Simulation summary

According to RPBE//r2SCAN+rVV10, the clean amorphous HfO2 surface after O-to-S exchange at 2.5 sites per nm² (1.20 nm² surface cell) (remark: a rebuilt layer, which a real surface needn't reach; one patch of a glass that a learned potential made) has a shift of the vacuum level from the unmodified surface (against the potential deep in the slab) of 0.37 eV. At the PBE0-D3(BJ) level, the gas-phase reaction Ge(tBu)4 → GeH(tBu)3 + Me2C=CH2 (remark: not checked against measurements) shows an activation enthalpy at 298 K (one step) of 374.1 kJ/mol and an activation entropy at 298 K and 1 bar (one step) of 44 J/(mol K). According to HSE06-D3(BJ)//r2SCAN+rVV10, the reaction SiCl2(g) → SiCl2* (addition to dangling bonds; the Si atom bridges the two sites) at two neighbouring atoms of a step's edge (bare C and bare C) on otherwise H-covered 4H-SiC(0001) with bilayer steps (2.62 nm² cell) (remark: r2SCAN+rVV10 missed its lab check on barriers; a lower path may exist; a spin crossing wasn't calculated; other bonds change too) has an activation barrier (from the adsorbed state) of 0.03 eV, a transition-state energy (relative to the separated reactants) of -2.71 eV and a reverse barrier of 0.30 eV. At the B2GP-PLYP-D3(BJ)//ωB97X-D3(BJ) level, gaseous WCl4(NH2) (name: amidotetrachlorotungsten) (remark: not checked against measurements) shows a vertical ionization energy of 8.29 eV, an adiabatic ionization energy of 8.15 eV, a vertical electron affinity of 2.60 eV, an adiabatic electron affinity of 2.85 eV and an anion vertical detachment energy of 3.06 eV. At the RPBE level, a Si dangling bond (backed by three O) near the interface of SiO2 on Si(001) (model 2) (2.6 Å into the amorphous SiO2 from interface 1, total charge 0, reaction: Si• + H2 → Si-H + H) (remark: one path at one site in one model; the same calculation in HSE06 missed its lab check) shows an energy of the transition state relative to the neutral dangling bond alone and H2 in the gas of 1.04 eV and a reaction energy from separated reactants to separated products of 0.54 eV. At the r²SCAN level, a Zn atom (bonded to 3 O; to 4 O without the defect; 2.32 Å from the defect) at an O vacancy (charge +2; the missing O was bonded to 4 Zn; nearest metals Zn at 2.1 Å, Zn at 2.3 Å, Zn at 2.3 Å, Zn at 2.4 Å and Zn at 2.9 Å) in amorphous GaZnO_x (Ga/Zn = 1/5) (remark: such values missed their lab check; a learned potential made the glass) shows a quadrupole coupling C_Q of ⁶⁷Zn of 54.8 MHz and a field-gradient asymmetry η of 0.20. According to r2SCAN+rVV10, the etch step (*Si)SiI3 + H2O(g) → *SiH + SiI3(OH)(g) (H2O breaking the last Si-Si back bond) on (111)-oriented silicon in which every top surface atom carries one H atom (1.15 nm² surface cell) has a change in the cell's outward dipole (at the transition state, from the surface before the step) of 0.27 e Å, a Hirshfeld charge of the reacting O atom (at the transition state) of -0.13 e, a Hirshfeld charge of the reacting H atom (at the transition state) of 0.09 e and a change in the cell's outward dipole (after the step, with any gaseous product gone, from the surface before the step) of 0.14 e Å. At the r²SCAN level, an extra F atom in amorphous Ta2N (mean over cells, at the highest saddle of the easiest endless path) (remark: a learned potential made the glass) shows a distance from F to the nearest host atom of 2.04 Å and a coordination number of F of 4.7. According to ωB97M-V/SMD//B3LYP-D4, Zr–O bond cleavage in Zr(OH)3-OZr(OH)3 (a cluster model of ZrO2) by F⁻ in aqueous solution (alternative path (not the lowest found) with the incoming ligand adding to the metal first, 3 extra explicit waters, 1 M etchant) (remark: this method missed its lab check; the metal has fewer neighbors than in many solids, so may react far more easily than its film; the metal may hold too few waters; ωB97M-V's barriers on metals are below measured ones; forms with a further bridge, which can be much lower, were left out) has a Gibbs energy barrier at 25 °C (largest rise from the reactants or any minimum reached first) of 53.9 kJ/mol. At the PBEsol on HSE06 geometries level, F_i-H_i in alpha-gallium nitride (charge +1, spin 1/2, about C1 symmetry, nucleus: Ga with 4 N at 1.90 to 1.94 Å, 1.9 Å from the atom with the most spin) (remark: a lower, rearranged state exists) shows a quadrupole coupling eQVzz/h of ⁶⁹Ga of 26.3 MHz and a net spin on the atom (in its Voronoi cell) of 0.000 electrons. According to ωB97M(2)//PBE0-D3(BJ), the gas-phase reaction AlH2(EtCp) → AlH + EtCpH (EtCpH: 1-ethylcyclopentadiene) (remark: the same calculation in ωB97M-V missed its lab check on main-group barriers; a bond opens before this saddle, over an unknown barrier) has an activation enthalpy at 298 K (one step) of 206.3 kJ/mol. According to HSE06, O-site Cl in amorphous In-Zn mixed oxide ([In]:[Zn] = 1:2) (remark: a learned potential made the glass; not checked against measurements; the sites that gave a value needn't be typical) has a standard deviation over sites of the reaction energy of filling the O vacancy (from ½Cl2, charge 0 when empty and +1 when filled, Fermi level at the conduction band minimum) of 0.45 eV and a standard deviation over sites of the reaction energy of filling the O vacancy (from ½Cl2, charge +2 when empty and +1 when filled, Fermi level at the conduction band minimum) of 0.63 eV. According to PBE0-D3(BJ)//ωB97X-D3(BJ), gaseous SiMe3(NCO) (name: (isocyanato)trimethylsilane) (remark: not checked against measurements) has a vertical ionization energy of 9.98 eV and an adiabatic ionization energy of 9.49 eV. At the RPBE//rev-vdW-DF2 level, the reaction Mo(OH)* → Mo* + OH* on Si-terminated hexagonal MoSi2(10-11) (remark: the saddle has no imaginary mode on a rigid slab) shows an activation barrier from the adsorbed reactant of 1.03 eV. At the r2SCAN+rVV10 level, a perovskite SrTiO3/LaAlO3 (110) superlattice (repeat unit of 2 then 2 cation planes, zero applied stress, space group P2/m, axes a ≤ b of the pseudocubic cell) (remark: not checked against measurements) shows a lattice constant a of 3.835 Å, a lattice constant b of 3.838 Å, a lattice constant c of 3.846 Å, a volume per formula unit of 56.61 Å³ and a mean bond angle at the anions that join octahedra of 171.1 degrees. At the PBEsol on rescaled r2SCAN geometries level, one P atom captured by the Al monovacancy in cubic Ir-Al compound IrAl [Pm-3m] (8 Ir and 6 Al around P, counting Al vacancy formation relative to pure Al, P supplied by PH3 with loss of H2) (remark: not checked against measurements; the real crystal is probably full of vacancies, unlike this ideal one) shows a solution energy (without zero-point energy) of 3.08 eV and a solution energy (with zero-point energy from r2SCAN) of 2.88 eV. At the r2SCAN+rVV10 level, a shorted capacitor of polar (Pca21) Hf0.5Zr0.5O2 (001) between Ti-ended TiN(111) electrodes (8 cation planes thick, ordered alloy, rock-salt TiN strained to fit the film, abrupt single-domain model, polarization counted from cubic fluorite, with 1/2 N added for each outermost cation at its top interface) (remark: not checked against measurements; a band edge is near the Fermi level in r2SCAN+rVV10, so carriers may spill into the film) shows a difference between the polarities in the two interfaces' mean electron barrier (polarized up minus down) of -0.24 eV. At the PBE0-D3(BJ)//ωB97X-D3(BJ) level, gaseous PbMe⁻ (triplet, anion of: methyllead) (remark: the singlet is spin-contaminated, so the true gap is probably about twice this) shows an electronic energy of the singlet relative to the triplet of 0.23 eV. According to r2SCAN+rVV10, Mo_6 on NH-terminated TiN(111), NH filling every site of the next N layer (most stable configuration found, no reaction with the surface) (remark: this method missed its lab check; rests on an intact structure that is metastable against reacting with the surface; an idealized termination) has a binding energy per atom against isolated adatoms (positive if bound) of 0.95 eV, an energy to detach one atom as an isolated adatom of 1.21 eV, an energy per atom relative to the bulk metal of 2.46 eV, a binding energy per atom against free atoms (positive if bound) of 3.53 eV, an energy to split into adsorbed clusters of 4 and 2 atoms of 1.82 eV and an energy to split into adsorbed clusters of 3 and 3 atoms of 2.41 eV. At the harmonic transition-state theory on RPBE//rev-vdW-DF2 level, the reaction Al(CH3)3Br* → Al(CH3)3* + Br* on Mo(110) (remark: an adsorbate has partly split; a pose with a barely broken bond is lower; the path may rise further; only an estimate, as no saddle converged; further bonds break past the saddle) shows a log10 of the forward rate constant in s⁻¹ (200 °C) of 11.3, a log10 of the forward rate constant in s⁻¹ (300 °C) of 11.4 and a log10 of the forward rate constant in s⁻¹ (400 °C) of 11.5. At the HSE06 ΔSCF on r2SCAN geometries level, an In atom (neighbours O at 2.12, 2.13, 2.14, 2.22 and 2.37 Å; nearest metal Zn at 3.27 Å) in amorphous In-Ga-Zn-O (In:Ga:Zn = 1:1:4) (melt-quench model no. 3, without defects) (remark: not checked against measurements; a learned potential made the glass) shows a core-level In 3d binding-energy shift (relative to its element's mean in the defect-free film) of 0.30 eV. According to RPBE + harmonic transition-state theory on rescaled r2SCAN geometries and vibrations, F migration by the interstitial mechanism in Ta [Im-3m] (under 1 bar each of HF and H2, as if the solution stayed dilute and no compound formed) (remark: not checked against measurements) has a log10 of the permeability in atoms/(m s) (100 °C) of -10.0, a log10 of the permeability in atoms/(m s) (400 °C) of 2.3 and a log10 of the permeability in atoms/(m s) (800 °C) of 8.1. According to r²SCAN, an In atom (bonded to 6 O at 2.10 to 2.46 Å) in amorphous In-Ga-Zn oxide (In:Ga:Zn = 1:2:1) (defect-free, quenched sample 4) (remark: such values missed their lab check, which had only other elements; a learned potential made the glass) has a quadrupole coupling C_Q of ¹¹⁵In of -218 MHz and a field-gradient asymmetry η of 0.18. At the r²SCAN level, Ru_i migration in hexagonal molybdenum monocarbide (MoC) [P-6m2] (remark: not checked against measurements) shows a migration barrier (within the (001) plane) of 1.02 eV, a upper bound on the migration barrier (in all three dimensions) of 2.86 eV and a solution energy at the highest saddle (against bulk Ru) of 10.08 eV. According to HSE06-D3(BJ)//r2SCAN+rVV10, the reaction Al(CH3)3(g) + H* → Al(CH3)2* + CH4(g) (exchange with a surface group; the molecule's C atom bonds to the surface group's H atom, and the rest of the molecule stays on the surface) at a surface N atom on H-precovered AlN(000-1) (θ_H = 0.75 ML, cell area 1.00 nm²) (remark: not checked against measurements) has an adsorption energy before reaction (negative if bound) of -2.47 eV, a reaction energy (from the separated reactants to the separated products) of -1.85 eV, a reaction energy (from the separated reactants to the adsorbed products, before desorption) of -2.09 eV and a desorption energy of the gaseous product of 0.24 eV. According to scalar-relativistic r2SCAN, an isolated neutral K–Tc atom pair (lowest-energy spin-unrestricted solution found) (remark: spin-contaminated, so the true ground state's may differ) has a net number of unpaired spins (1.5 Å apart) of 0.00 and a net number of unpaired spins (1.6 Å apart) of 0.00. At the r²SCAN level, an O atom (bonded to 1 In, 1 Ga and 1 Zn; to 1 In, 1 Ga and 2 Zn without the defect; 2.71 Å from the defect) at an O vacancy (charge +2; the missing O was bonded to 3 In and 1 Ga; nearest metals In at 2.0 Å, In at 2.2 Å, Ga at 2.8 Å, In at 2.8 Å and In at 3.5 Å) in amorphous InGaZnO4 generated with a cooling rate of 270 K/ps (remark: such values missed their lab check; a learned potential made the glass; the structure isn't a minimum in HSE06; includes a lasting rearrangement of the glass) shows a quadrupole coupling C_Q of ¹⁷O of 3.37 MHz and a field-gradient asymmetry η of 0.78. According to r2SCAN+rVV10, tricarbonyl(trimethylenemethane)ruthenium adsorbed on a full inhibitor layer of C6H6 (bound by C6H6 → C6H6*; 2.5 per nm²), less one molecule per cell, on clean ruthenium (0001) surface (1.57 nm² supercell) (remark: not checked against measurements) has a molecular adsorption energy (negative if bound) of -4.01 eV. At the ωB97X-D3(BJ) level, gaseous WOCl4 shows a dipole moment of 0.46 D. According to r2SCAN+rVV10, a lone Li atom on free-standing defective graphene with a two-atom vacancy (as adsorbed) has a Bader charge of Li of 0.92 e, a Hirshfeld moment of Li of 0.00 μB, a net spin moment of 0 μB and a shortest Li-C distance of 2.26 Å. According to B2GP-PLYP-D3(BJ)//ωB97X-D3(BJ), ion-pair production in the gas phase (e + CF3CH2CHF2 → CHF2⁺ + CF3CH2⁻ + e) (parent molecule: 1,1,1,3,3-pentafluoropropane) (remark: not checked against measurements) has a thermochemical threshold energy at 0 K of 11.26 eV. According to r2SCAN on r2SCAN+rVV10 geometries, a surface In atom (bonded to 5 O; 1.3 Å below the surface's top heavy atom; one of 3 alike) of hydroxyl-terminated bixbyite In2O3(111) with 3.4 bridging OH groups per square nanometer has a Bader charge of In (ground state) of 1.88 e and a Bader charge of In (with the core hole, counting its charge) of 2.29 e.